DFT results

Within r²SCAN ΔSCF on r²SCAN+rVV10 geometries, a surface Si atom (bonded to 4 Ni and Si, and to Cl of the adsorbate; 0.1 Å above the adsorbate-free surface's top heavy atom) beside reacted PCl3 (split into Cl2P (on Ni and Si) and Cl (on Si)) on bare NiSi(010), in the setting Pnma, whose b is the shortest axis (coverage 0.89 per nm²) (remark: its lab check passed, but had no case like this; the thin slab distorts; the surface is metastable, as it has a lower form; other products may be lower) is found to have a Si 2p3/2 binding energy (referenced to the Fermi level, calibrated to one measured line) of 99.87 eV, a Si 2p3/2 BE shift from the substrate signal of 0.30 eV, a Si 2p3/2 BE shift from the substrate line (initial-state part only) of 0.20 eV and a Si 2p3/2 core-level shift from the substrate line (final-state part only) of 0.10 eV.
Within rev-vdW-DF2, *MoO2(CH3)Br + *H → *MoO2Br + *CH4 on Mo(110) (remark: this method puts whole depositions too far uphill) is found to have a ΔE_rxn (species adsorbed separately) of 0.53 eV.
Within r²SCAN+rVV10, 1-hexyne adsorbed on bare (110) face of tungsten (slab cell with a surface area of 1.13 nm²) is found to have a closest C···W contact, C of the molecule to W of the surface of 2.14 Å, a Δd/d_0 of the molecule's most elongated C-C bond upon adsorption of 19 % and a Bader charge of the adsorbate of -1.31 e.
the gas-phase reaction GaFCl2 → GaFCl + Cl was studied in a collision-limit estimate on CCSD(T)//PBE0-D3(BJ) (remark: not checked against measurements), where its log10 of the upper limit to the high-pressure-limit rate constant (s⁻¹) at 200 °C equals -27.4, its log10 of the upper limit to the high-pressure-limit rate constant (s⁻¹) at 300 °C equals -19.7 and its log10 of the upper limit to the high-pressure-limit rate constant (s⁻¹) at 400 °C equals -14.2.
Within ωB97M-V//PBE0-D3(BJ), the gas-phase reaction SnCl2(NMe2)2 → SnCl2(NMe2) + NMe2 (remark: not checked against measurements) is found to have a bond dissociation enthalpy, ΔH_298 of 216.8 kJ/mol, a G(products) − G(reactants) at 298 K and 1 bar of 153 kJ/mol, a G(products) − G(reactants) at 500 K and 1 bar of 109 kJ/mol and a G(products) − G(reactants) at 700 K and 1 bar of 67 kJ/mol.
Within ωB97M-V/C-PCM//B3LYP-D4 with no outer waters, the aqueous half-reaction [VOF3(H2O)2] + H⁺ + e⁻ ⇌ [VF3(OH)(H2O)2] (remark: the same calculation in ωB97M-V/SMD missed its lab check) is found to have a standard reduction potential E° versus the standard hydrogen electrode of 0.91 V.
Within r²SCAN with a full core hole, an O atom (neighbours Ga at 1.82 Å (which has 4 O), Zn at 1.93 Å (5 O), In at 2.26 Å (6 O)) in a-InGaZnO4 cooled at a rate of 3 × 10¹² K/s (defect-free, quenched sample 2, rearranged to a lower-energy structure, broadened by 1 eV, energy axis aligned to the experimental ZnO peak) (remark: such values missed their lab check; a learned potential made the glass) is found to have a photon energy at which the O K-edge absorption cross section first reaches 0.25 Mb of 531.95 eV, an O K-edge XAS centroid (528–548 eV) of 538.46 eV, an O K-edge NEXAFS peak position (1st of 3) of 534.9 eV, an energy of the 2nd of 3 peaks in the O K-edge XANES of 538.3 eV and an oxygen K-edge NEXAFS peak position (3rd peak out of 3) of 546.6 eV.
Within rev-vdW-DF2, the reaction Ta((CH3)3CN)(N(CH3)2)(NH3)* → Ta((CH3)3CN)(N(CH3)2)* + NH3* on N-terminated ε-TaN(10-11) (remark: this method puts whole depositions too far uphill) is found to have a ΔE_rxn (species adsorbed separately) of -0.43 eV.